DFT results

DFT-LDA gives TaMnNi2 (P4/mmm) a net spin moment of 0.42 μ_B/atom. HSE gives Co4Pd3Fe2 (C2/m) a net spin moment of 1.68 μ_B/atom. AM05 gives FeIr4Ni2Pd (Pm) a net spin moment of 0.44 μ_B/atom. rev-vdW-DF2 gives Hf4WMn5 (P4/mmm) a net spin moment of 0.00 μ_B/atom.